First-principles data

[PBEsol] antiperovskite La3InN in Pm-3m: resistivity ρ at 300 K = 33.3 uOhm cm